DFT results

PET-OMAD-S (machine-learned potential) gives Ba$_2$TlSbO$_6$ (I4/m, No. 87) (at p = 8 GPa) a mean atomic volume of 14.1 Å³/atom.
GGA-PBEsol predicts that Ba$_4$AsSe$_2$I (P2/m, No. 10) has a mean atomic volume of 37.2 Å³/atom.